{"compound": "MgScCu₄", "space_group": "F-43m, cubic", "system": "uniaxial strain ∥ [111]: +2%, transverse dimensions constant", "method": "LDA", "D(E) averaged from about 0.2 eV below to about 0.2 eV above EF [states/eV per atom]": 0.526, "ΔE vs. the undeformed cell [meV per atom]": 3.780, "uniaxial normal stress (compression negative) [GPa]": 4.132}
{"compound": "Ge₃Se", "space_group": "Cmcm, orthorhombic", "method": "PBEsol", "D(E) averaged from about 0.2 eV below to about 0.2 eV above EF [states/eV per atom]": 0.428}
{"compound": "LaV₂Si₂C", "space_group": "P4/mmm, tetragonal", "method": "OFR2", "D(E) averaged from about 0.2 eV below to about 0.2 eV above EF [states/eV per atom]": 0.608}
{"compound": "Sr2Li2CoO2S2", "space_group": "I4/mmm", "method": "PBEsol", "D(E) averaged from about 0.2 eV below to about 0.2 eV above EF [states/eV per atom]": 0.300, "spin polarization near the Fermi level [%]": -70.02, "largest local magnetic moment (spin contribution) [μ_B]": 1.623}
{"compound": "Ba2TiS2Te2", "space_group": "I4/mmm", "method": "PBEsol", "D(E) averaged from about 0.2 eV below to about 0.2 eV above EF [states/eV per atom]": 0.192, "Hill shear modulus [GPa]": 21.37, "VRH-averaged elastic modulus E [GPa]": 56.09, "elastic constant C11 [GPa]": 100.2, "elastic constant C12 [GPa]": 50.99, "elastic constant C13 [GPa]": 18.43}
{"compound": "ScRh3", "space_group": "P63/mmc", "method": "r2SCAN", "D(E) averaged from about 0.2 eV below to about 0.2 eV above EF [states/eV per atom]": 0.699}
{"compound": "Hf₂VCN₂", "space_group": "Imm2, orthorhombic", "system": "at the lattice parameters of Hf₂TiCN₂", "method": "HSE06", "D(E) averaged from about 0.2 eV below to about 0.2 eV above EF [states/eV per atom]": 0.374}
{"compound": "NbCrN", "space_group": "P4/nmm", "system": "-1% uniaxial strain along [001]", "method": "r2SCAN+SOC", "D(E) averaged from about 0.2 eV below to about 0.2 eV above EF [states/eV per atom]": 0.366, "ΔE vs. the undeformed cell [meV per atom]": 1.633, "uniaxial normal stress (compression negative) [GPa]": -4.838}
{"compound": "GaAlNSb", "space_group": "Pmc21", "method": "MS2", "D(E) averaged from about 0.2 eV below to about 0.2 eV above EF [states/eV per atom]": 0.183}
{"compound": "GaSb₃Se₄Te₂", "space_group": "R3m, rhombohedral", "method": "rev-vdW-DF2", "D(E) averaged from about 0.2 eV below to about 0.2 eV above EF [states/eV per atom]": 0.095}
{"compound": "Ru₇Cu", "space_group": "Fm-3m, cubic", "method": "r2SCAN", "remark": "doubtful", "D(E) averaged from about 0.2 eV below to about 0.2 eV above EF [states/eV per atom]": 1.314}
{"compound": "YAsTe", "space_group": "P4/nmm", "system": "at 3 GPa", "method": "r2SCAN", "D(E) averaged from about 0.2 eV below to about 0.2 eV above EF [states/eV per atom]": 0.327}
{"compound": "NiAuAgIn", "space_group": "I-4m2", "method": "AM05", "D(E) averaged from about 0.2 eV below to about 0.2 eV above EF [states/eV per atom]": 0.478, "average Fermi velocity [10⁵ m/s]": 6.874}
{"compound": "CaYAuAg", "space_group": "F-43m, cubic", "method": "rev-vdW-DF2", "D(E) averaged from about 0.2 eV below to about 0.2 eV above EF [states/eV per atom]": 0.686, "average Fermi velocity [10⁵ m/s]": 5.702}
{"compound": "CSi7", "space_group": "P-4m2", "method": "LDA", "D(E) averaged from about 0.2 eV below to about 0.2 eV above EF [states/eV per atom]": 0.046}
{"compound": "SnGe₅C₂", "space_group": "R3m, rhombohedral", "method": "AM05+SOC", "D(E) averaged from about 0.2 eV below to about 0.2 eV above EF [states/eV per atom]": 0.076}
{"compound": "MnFe₂Ni", "space_group": "I4/mmm, tetragonal", "system": "(001) in-plane biaxial strain of -1%", "method": "LDA", "remark": "doubtful", "D(E) averaged from about 0.2 eV below to about 0.2 eV above EF [states/eV per atom]": 1.100, "average Fermi velocity [10⁵ m/s]": 2.513, "spin polarization near the Fermi level [%]": -18.14, "largest local magnetic moment (spin contribution) [μ_B]": 1.853}
{"compound": "PbMoF₆", "space_group": "R-3m, rhombohedral", "system": "at the lattice parameters of BaMoF₆", "method": "optB88-vdW", "D(E) averaged from about 0.2 eV below to about 0.2 eV above EF [states/eV per atom]": 1.015, "spin polarization near the Fermi level [%]": 100, "largest local magnetic moment (spin contribution) [μ_B]": 1.709}
{"compound": "B2 TiCo", "system": "(110) in-plane biaxial strain of +3%", "method": "HSE06", "remark": "doubtful", "D(E) averaged from about 0.2 eV below to about 0.2 eV above EF [states/eV per atom]": 0.307, "spin polarization near the Fermi level [%]": 56.37, "largest local magnetic moment (spin contribution) [μ_B]": 1.745}
{"compound": "InBi", "space_group": "P4/nmm", "method": "PBEsol+D3(BJ)", "remark": "doubtful: it relaxed to a cell whose proportions differ from the given one's by over 8%", "D(E) averaged from about 0.2 eV below to about 0.2 eV above EF [states/eV per atom]": 0.291, "average Fermi velocity [10⁵ m/s]": 6.785}
{"compound": "AgNi", "space_group": "Pm-3m, cubic", "method": "HSE06", "D(E) averaged from about 0.2 eV below to about 0.2 eV above EF [states/eV per atom]": 0.834, "spin polarization near the Fermi level [%]": -77.76, "Hill shear modulus [GPa]": 131.5, "VRH-averaged elastic modulus E [GPa]": 322.5, "elastic constant C11 [GPa]": 260.5, "elastic constant C12 [GPa]": 164.4}
{"compound": "MnCo4Ga3", "space_group": "R-3m", "method": "SCAN+rVV10", "D(E) averaged from about 0.2 eV below to about 0.2 eV above EF [states/eV per atom]": 0.540, "spin polarization near the Fermi level [%]": 22.12, "largest local magnetic moment (spin contribution) [μ_B]": 3.331}
{"compound": "NbRuCu", "space_group": "I4mm, tetragonal", "method": "HSE06", "D(E) averaged from about 0.2 eV below to about 0.2 eV above EF [states/eV per atom]": 0.319, "average Fermi velocity [10⁵ m/s]": 2.748}
{"compound": "Ag₂Au₃Zn", "space_group": "P4/mmm, tetragonal", "method": "HISS+SOC", "D(E) averaged from about 0.2 eV below to about 0.2 eV above EF [states/eV per atom]": 0.215}
{"compound": "VTiCN", "space_group": "R3m, rhombohedral", "system": "at a pressure of 7.5 GPa", "method": "PBEsol", "D(E) averaged from about 0.2 eV below to about 0.2 eV above EF [states/eV per atom]": 0.395, "average Fermi velocity [10⁵ m/s]": 4.544}
{"compound": "AuCu", "space_group": "I4₁/amd, tetragonal", "method": "MS0", "D(E) averaged from about 0.2 eV below to about 0.2 eV above EF [states/eV per atom]": 0.294, "average Fermi velocity [10⁵ m/s]": 10.30}
{"compound": "WPdPt", "space_group": "Cmcm, orthorhombic", "system": "at the lattice parameters of WPdNi", "method": "r2SCAN", "D(E) averaged from about 0.2 eV below to about 0.2 eV above EF [states/eV per atom]": 0.524}
{"compound": "SrCo₂As₂", "space_group": "I4/mmm, tetragonal", "method": "LDA", "D(E) averaged from about 0.2 eV below to about 0.2 eV above EF [states/eV per atom]": 0.729, "spin polarization near the Fermi level [%]": 7.38, "largest local magnetic moment (spin contribution) [μ_B]": 0.527}
{"compound": "RbLiO6", "space_group": "C2/m", "method": "PBEsol", "D(E) averaged from about 0.2 eV below to about 0.2 eV above EF [states/eV per atom]": 1.346}
{"compound": "AgGaSn2", "space_group": "P4/mmm", "method": "optPBE-vdW", "D(E) averaged from about 0.2 eV below to about 0.2 eV above EF [states/eV per atom]": 0.413, "average Fermi velocity [10⁵ m/s]": 8.792, "Hill shear modulus [GPa]": 10.26, "VRH-averaged elastic modulus E [GPa]": 28.62, "elastic constant C11 [GPa]": 58.33, "elastic constant C12 [GPa]": 41.56}
{"compound": "AlW₄", "space_group": "I4/m, tetragonal", "method": "optB86b-vdW", "D(E) averaged from about 0.2 eV below to about 0.2 eV above EF [states/eV per atom]": 0.490}
{"compound": "V₇Cr", "space_group": "I4/mmm, tetragonal", "system": "(001) in-plane biaxial strain of +3%", "method": "PBEsol", "D(E) averaged from about 0.2 eV below to about 0.2 eV above EF [states/eV per atom]": 1.609, "ΔE vs. the undeformed cell [meV per atom]": 20.22, "average in-plane normal stress (+ tensile, − compressive) [GPa]": 7.716}